Calculated properties

HSE06 predicts that In on Hf's site next to Ta on Hf's site in monoclinic HfO2 (P21/c) (in its lowest form at each charge) (remark: the supercell may bias an open shell's anisotropy; not checked against measurements) has an E$_f$(strained) − E$_f$(unstrained) for q = -1 at E$_F$ = E$_{VBM}$, hydrostatic ΔV/V$_0$ = -1.5% of 49 meV, an E$_f$(strained) − E$_f$(unstrained) for q = -1 at E$_F$ = E$_{VBM}$, hydrostatic ΔV/V$_0$ = +1.5% of -30 meV, a ΔE$_{form}$ (-2% biaxial strain, (001) plane, q = -1, E$_F$ at VBM) of 59 meV, a ΔE$_{form}$ (+2% biaxial strain, (001) plane, q = -1, E$_F$ at VBM) of -56 meV, a ΔE$_f$ (q = -1, E$_F$ = E$_{VBM}$) at -1% strain under uniaxial stress along [100] of 47 meV and a ΔE$_f$ (q = -1, E$_F$ = E$_{VBM}$) at +1% strain under uniaxial stress along [100] of -48 meV.